Computed values

BaSr₅V₂O₁₆As₂ (P1̄, no. 2) by r2SCAN => bulk modulus K 86 GPa
BiZrTh (P4/nmm, no. 129) by r2SCAN+rVV10 => bulk modulus K 95 GPa
InTiNi₂ (Pmma, no. 51) by r2SCAN => bulk modulus K 143 GPa
Si₂C₃H₆ (R3̄c, no. 167) by r2SCAN => bulk modulus K 57 GPa